At the r²SCAN + T-matrix and Boltzmann transport level, a Co(Al) center in wurtzite AlN (P6₃mc) (q = +2, defect density 1×10²⁰ cm⁻³, without phonon-carrier scattering) (remark: this method missed its lab check on dopants that give free carriers; the defect's scattering is probably a little low) shows an avg. phonon-defect scattering rate (ΔIFC only, f = 2 THz) of 0.12 ns⁻¹, an avg. phonon-defect scattering rate (ΔIFC only, f = 3 THz) of 0.63 ns⁻¹, an avg. phonon-defect scattering rate (ΔIFC only, f = 4 THz) of 2.0 ns⁻¹, an avg. phonon-defect scattering rate (ΔIFC only, f = 6 THz) of 13 ns⁻¹, an avg. phonon-defect scattering rate (ΔIFC only, f = 8 THz) of 64 ns⁻¹ and an avg. phonon-defect scattering rate (ΔIFC only, f = 12 THz) of 99 ns⁻¹.
At the PBEsol (partly with r²SCAN force constants) + T-matrix and Boltzmann transport level, a Fe(Zn) center in GaInO₄Zn (R3m) (modeled as ordered, net defect charge +1 e, 2S = 5, defects at 1 × 10²⁶ m⁻³, scattering by free carriers omitted) (remark: the same calculation in r2SCAN missed its lab check on dopants that give free carriers; the defect's scattering is probably a little low; leaves out scattering by the defect's spin or reorientation; the real, disordered material conducts heat much less well) shows an avg. phonon-defect scattering rate (ΔIFC only, f = 0.5 THz) of 0.0023 ns⁻¹ and an avg. phonon-defect scattering rate (ΔIFC only, f = 1.5 THz) of 0.40 ns⁻¹.
According to HSE06 (partly with r²SCAN force constants) + T-matrix and Boltzmann transport, a Pb(Si) center in beta-N₄Si₃ (charge state 0, 1×10²⁰ defects per cm³) (remark: the same calculation in r2SCAN missed its lab check; this method makes the pure crystal's conductivity far too high) has an avg. phonon-defect scattering rate (ΔIFC only, f = 2 THz) of 0.80 ns⁻¹, an avg. phonon-defect scattering rate (ΔIFC only, f = 3 THz) of 12 ns⁻¹, an avg. phonon-defect scattering rate (ΔIFC only, f = 4 THz) of 23 ns⁻¹, an avg. phonon-defect scattering rate (ΔIFC only, f = 6 THz) of 170 ns⁻¹, an avg. phonon-defect scattering rate (ΔIFC only, f = 8 THz) of 170 ns⁻¹ and an avg. phonon-defect scattering rate (ΔIFC only, f = 12 THz) of 110 ns⁻¹.
At the PBEsol (partly with r²SCAN force constants) + T-matrix and Boltzmann transport level, a Re(C) center in 4H-CSi (4H structure, rhenium relaxes away from the quasi-cubic carbon site, net charge +3, 1 × 10^20 defects/cm^3, ignoring scattering by free carriers) (remark: the same calculation in r2SCAN missed its lab check on dopants that give free carriers; the defect's scattering is probably a little low; from a small supercell, whose images affect the defect strongly) shows an avg. phonon-defect scattering rate (ΔIFC only, f = 2 THz) of 0.34 ns⁻¹, an avg. phonon-defect scattering rate (ΔIFC only, f = 3 THz) of 1.9 ns⁻¹, an avg. phonon-defect scattering rate (ΔIFC only, f = 4 THz) of 7.7 ns⁻¹, an avg. phonon-defect scattering rate (ΔIFC only, f = 6 THz) of 130 ns⁻¹, an avg. phonon-defect scattering rate (ΔIFC only, f = 8 THz) of 160 ns⁻¹ and an avg. phonon-defect scattering rate (ΔIFC only, f = 12 THz) of 200 ns⁻¹.
At the PBEsol (partly with r²SCAN force constants) + T-matrix and Boltzmann transport level, Y on Ga's site in zinc-blende GaSb (F-43m) (neutral, Y relaxed off the site, like an interstitial beside a vacancy, 1e20 defects/cm³) (remark: the same calculation in r2SCAN missed its lab check; from a small supercell, whose images affect the defect strongly; the host's gap nearly or wholly closes in this functional) shows an avg. phonon-defect scattering rate (ΔIFC only, f = 0.5 THz) of 0.47 ns⁻¹, an avg. phonon-defect scattering rate (ΔIFC only, f = 1 THz) of 49 ns⁻¹, an avg. phonon-defect scattering rate (ΔIFC only, f = 1.5 THz) of 86 ns⁻¹, an avg. phonon-defect scattering rate (ΔIFC only, f = 2 THz) of 130 ns⁻¹ and an avg. phonon-defect scattering rate (ΔIFC only, f = 3 THz) of 180 ns⁻¹.
At the PBEsol (partly with r²SCAN force constants) + T-matrix and Boltzmann transport level, a Ce(Ga) center in monoclinic Ga₂O₃ (octahedrally coordinated Ga site, q = +1, defect density 1e20 cm⁻³, without phonon-carrier scattering) (remark: the same calculation in r2SCAN missed its lab check on dopants that give free carriers; the defect's scattering is probably a little low) shows an avg. phonon-defect scattering rate (ΔIFC only, f = 1.5 THz) of 7.7 ns⁻¹, an avg. phonon-defect scattering rate (ΔIFC only, f = 2 THz) of 98 ns⁻¹, an avg. phonon-defect scattering rate (ΔIFC only, f = 3 THz) of 79 ns⁻¹, an avg. phonon-defect scattering rate (ΔIFC only, f = 4 THz) of 80 ns⁻¹ and an avg. phonon-defect scattering rate (ΔIFC only, f = 6 THz) of 76 ns⁻¹.
According to r²SCAN + T-matrix and Boltzmann transport, a Pᵢ center in corundum (Al₂O₃) (q = -1, defect density 1×10²⁰ cm⁻³, without phonon-carrier scattering) (remark: this method missed its lab check on dopants that give free carriers; the defect's scattering is probably a little low) has an avg. phonon-defect scattering rate (ΔIFC only, f = 2 THz) of 3.9 ns⁻¹, an avg. phonon-defect scattering rate (ΔIFC only, f = 3 THz) of 28 ns⁻¹, an avg. phonon-defect scattering rate (ΔIFC only, f = 4 THz) of 210 ns⁻¹, an avg. phonon-defect scattering rate (ΔIFC only, f = 6 THz) of 310 ns⁻¹, an avg. phonon-defect scattering rate (ΔIFC only, f = 8 THz) of 250 ns⁻¹ and an avg. phonon-defect scattering rate (ΔIFC only, f = 12 THz) of 270 ns⁻¹.
According to HSE06 (partly with r²SCAN force constants) + T-matrix and Boltzmann transport, Ce on Ga's site in wurtzite GaN (P63mc) (charge +1, no free-carrier scattering, 1e20 defects/cm³) (remark: the same calculation in r2SCAN missed its lab check on dopants that give free carriers; the defect's scattering is probably a little low) has an avg. phonon-defect scattering rate (ΔIFC only, f = 1 THz) of 0.32 ns⁻¹, an avg. phonon-defect scattering rate (ΔIFC only, f = 1.5 THz) of 1.9 ns⁻¹, an avg. phonon-defect scattering rate (ΔIFC only, f = 2 THz) of 7.8 ns⁻¹, an avg. phonon-defect scattering rate (ΔIFC only, f = 3 THz) of 140 ns⁻¹, an avg. phonon-defect scattering rate (ΔIFC only, f = 4 THz) of 86 ns⁻¹ and an avg. phonon-defect scattering rate (ΔIFC only, f = 6 THz) of 38 ns⁻¹.
At the PBEsol (partly with r²SCAN force constants) + T-matrix and Boltzmann transport level, O on Te's site in ZnTe (F-43m) (neutral, O relaxed off the site, 1e20 defects/cm³) (remark: the same calculation in r2SCAN missed its lab check) shows an avg. phonon-defect scattering rate (ΔIFC only, f = 0.5 THz) of 0.68 ns⁻¹, an avg. phonon-defect scattering rate (ΔIFC only, f = 1 THz) of 59 ns⁻¹, an avg. phonon-defect scattering rate (ΔIFC only, f = 1.5 THz) of 43 ns⁻¹ and an avg. phonon-defect scattering rate (ΔIFC only, f = 2 THz) of 70 ns⁻¹.
At the r²SCAN + T-matrix and Boltzmann transport level, Er on Ge's site in zinc-blende GeSi (F-43m) (ordered model, charge +1, Er relaxed off the site, no free-carrier scattering, 1e20 defects/cm³) (remark: this method missed its lab check on dopants that give free carriers; the real, disordered material conducts heat much less well; sensitive to a small gap between the defect's levels) shows an avg. phonon-defect scattering rate (ΔIFC only, f = 0.5 THz) of 0.073 ns⁻¹, an avg. phonon-defect scattering rate (ΔIFC only, f = 1 THz) of 1.3 ns⁻¹, an avg. phonon-defect scattering rate (ΔIFC only, f = 1.5 THz) of 11 ns⁻¹, an avg. phonon-defect scattering rate (ΔIFC only, f = 2 THz) of 83 ns⁻¹, an avg. phonon-defect scattering rate (ΔIFC only, f = 3 THz) of 140 ns⁻¹ and an avg. phonon-defect scattering rate (ΔIFC only, f = 4 THz) of 100 ns⁻¹.